Calculated properties

- Mo(111) slab with a single N-for-Mo substitution at 0.7 Å depth, N does not stay on-site when relaxed: RPBE on rescaled rev-vdW-DF2 geometries (remark: the same calculation in rev-vdW-DF2 missed its lab check on pure metals) substitutional incorporation energy (N source: gaseous NH3 minus 3/2 H2, Mo sink: crystalline Mo) 1.09 eV, E_seg (vs. equivalent site 5.2 Å deep, negative when this site is preferred) -1.75 eV
- Si-terminated tetragonal MoSi2(112) surface with one Si atom at 2.5 Å depth replaced by Ga: BEEF-vdW on rescaled rev-vdW-DF2 geometries (remark: the same calculation in rev-vdW-DF2 missed its lab check on pure metals) substitutional incorporation energy (Ga source: gaseous GaH3 minus 3/2 H2, Si sink: crystalline Si) -0.59 eV, E_seg (vs. equivalent site 4.4 Å deep, negative when this site is preferred) 0.07 eV
- single N-for-Ru substitution 4.3 Å under the terminating Al plane of RuAl(100), N does not stay on-site when relaxed: r2SCAN+rVV10 on rescaled rev-vdW-DF2 geometries (remark: the same calculation in rev-vdW-DF2 missed its lab check on pure metals) substitutional incorporation energy (N source: gaseous NH3 minus 3/2 H2, Ru sink: crystalline Ru) 3.15 eV
- Cu substituting for one Ni atom at a depth of 0.3 Å in Ni/Si-terminated NiSi(111), indexed with b < a < c: rev-vdW-DF2 (remark: this method missed its lab check on pure metals) E_sub (Cu from Cu(s), Ni to FM Ni(s)) 0.86 eV, E_seg (vs. equivalent site 4.0 Å deep, negative when this site is preferred) -0.39 eV
- single C-for-Ni substitution 1.4 Å under the terminating Al plane of NiAl(100), C does not stay on-site when relaxed: BEEF-vdW on rescaled rev-vdW-DF2 geometries (remark: the same calculation in rev-vdW-DF2 missed its lab check on pure metals; the clean slab may be magnetic) reaction energy for replacing one Ni with C, consuming CH4(g) and forming 2 H2(g) and ferromagnetic Ni(s) 2.16 eV
- Cu(111) slab with a single Cl-for-Cu substitution at 2.1 Å depth: BEEF-vdW on rescaled rev-vdW-DF2 geometries (remark: the same calculation in rev-vdW-DF2 missed its lab check on pure metals) Cl_Cu defect formation energy with chemical potentials fixed by gas-phase HCl minus ½ H2 for Cl and the elemental solid for Cu 2.07 eV, E_seg (vs. equivalent site 4.1 Å deep, negative when this site is preferred) -0.16 eV
- As substituting for one Si atom at a depth of 4.6 Å in Si/Ti-terminated C54-TiSi2(131), lattice parameters a < b < c: rev-vdW-DF2 (remark: this method missed its lab check on pure metals) substitutional incorporation energy (As source: gaseous AsH3 minus 3/2 H2, Si sink: crystalline Si) -0.87 eV
- Cu in place of one Ir atom in the top plane of the stepped Ir(211) surface: BEEF-vdW on rescaled rev-vdW-DF2 geometries (remark: the same calculation in rev-vdW-DF2 missed its lab check on pure metals) formation energy of substitutional Cu on the Ir site (referenced to the elemental solids) -0.47 eV, E_seg (vs. equivalent site 4.6 Å deep, negative when this site is preferred) -1.03 eV
- O in place of one Ru atom in the top plane of the Ru(10-11) surface, O relaxes off the site: BEEF-vdW on rescaled rev-vdW-DF2 geometries (remark: the same calculation in rev-vdW-DF2 missed its lab check on pure metals) substitutional formation energy E_f (μ_O from gaseous H2O minus H2, μ_Ru from bulk solid Ru) 0.60 eV, E_seg (vs. equivalent site 4.4 Å deep, negative when this site is preferred) -3.26 eV
- Rh(111) slab with a single Ti-for-Rh substitution at 4.3 Å depth: r2SCAN+rVV10 on rescaled rev-vdW-DF2 geometries (remark: the same calculation in rev-vdW-DF2 missed its lab check on pure metals; the slab may have a lower magnetic state) formation energy of substitutional Ti on the Rh site (referenced to the elemental solids) -2.54 eV
- Mo substituting for one Si atom at a depth of 0.6 Å in Co/Si-terminated CoSi(100): rev-vdW-DF2 (remark: this method missed its lab check on pure metals; the clean slab may be magnetic) formation energy of substitutional Mo on the Si site (referenced to the elemental solids) 1.57 eV
- P in place of one Si atom 3.8 Å below the Co/Si-terminated CoSi2(110) surface: r2SCAN+rVV10 on rescaled rev-vdW-DF2 geometries (remark: the same calculation in rev-vdW-DF2 missed its lab check on pure metals) substitutional incorporation energy (P source: gaseous PH3 minus 3/2 H2, Si sink: crystalline Si) -0.11 eV
- Br placed in a single Ti vacancy 4.2 Å below the γ-TiAl(110) surface with Al termination, indices given with respect to the four-atom unit cell: rev-vdW-DF2 (remark: this method missed its lab check on pure metals) Br_Ti defect formation energy with chemical potentials fixed by gas-phase HBr minus ½ H2 for Br and the elemental solid for Ti 2.18 eV
- Ti in place of one Al atom 4.7 Å below the Al-terminated θ-CuAl2(001) surface: BEEF-vdW on rescaled rev-vdW-DF2 geometries (remark: the same calculation in rev-vdW-DF2 missed its lab check on pure metals) formation energy of substitutional Ti on the Al site (referenced to the elemental solids) -0.31 eV
- Si-terminated PtSi(011) slab with Br substituted at one Si site 3.1 Å below the surface, indexed with b < a < c: r2SCAN+rVV10 on rescaled rev-vdW-DF2 geometries (remark: the same calculation in rev-vdW-DF2 missed its lab check on pure metals) Br_Si defect formation energy with chemical potentials fixed by gas-phase HBr minus ½ H2 for Br and the elemental solid for Si 3.65 eV, E_seg (vs. equivalent site 5.1 Å deep, negative when this site is preferred) 0.18 eV
- Si-terminated NbSi2(10-12) slab with In substituted at one Si site 4.1 Å below the surface: BEEF-vdW on rescaled rev-vdW-DF2 geometries (remark: the same calculation in rev-vdW-DF2 missed its lab check on pure metals) substitutional incorporation energy (In source: gaseous InH3 minus 3/2 H2, Si sink: crystalline Si) 0.06 eV